{"formula": "Al₄V₂Y", "sg": "I4/mmm, No. 139", "xc": "r2SCAN", "lattice constant a [Å]": 6.718, "lattice constant c [Å]": 5.180}
{"formula": "BFS", "sg": "P2₁/m, No. 11", "xc": "HSE06+D3(BJ)", "calculated widest gap near the Fermi level [eV]": 4.099, "calculated gap between filled and empty levels [eV]": 4.099}
{"formula": "B-Nb₂O₅", "sg": "C2/c, No. 15", "case": "Rh dopant on a Nb site (Rh(Nb)), 1 out of 8", "xc": "HSE06", "calculated widest gap near the Fermi level [eV]": 1.961, "calculated gap between filled and empty levels [eV]": 1.961, "net spin moment of the cell [μB]": 2, "largest spin moment on one atom [μB]": 0.805, "experiment": "undoped Nb2O5 (amorphous): band gap 3.4 eV"}
{"formula": "CuIrTi₆", "sg": "Pm3̄, No. 200", "xc": "r2SCAN", "volume [Å³ per atom]": 16}
{"formula": "monoclinic InNbO₄", "xc": "MS0", "calculated widest gap near the Fermi level [eV]": 3.764, "calculated gap between filled and empty levels [eV]": 3.764}
{"formula": "CsRbTe₃", "sg": "Cmc2₁, No. 36", "xc": "PET-OMAD-S (machine-learned potential)", "volume [Å³ per atom]": 41}
{"formula": "Ti5Ru4Al", "sg": "P4/mmm", "case": "neutral H interstitial, 40-atom cell, from the pure elements", "xc": "SG4", "remark": "doubtful: it includes the strain energy of another functional's geometry", "formation energy [eV]": 0.2}
{"formula": "MoN₂V", "sg": "P6̄m2, No. 187", "case": "(112̄0) surface, 4.2 Å thick film", "xc": "r2SCAN", "mean distance to the nearest neighbour [Å]": 1.994, "distance between the film's outermost nuclei [Å]": 2.624, "shortest distance between two atoms [Å]": 1.941}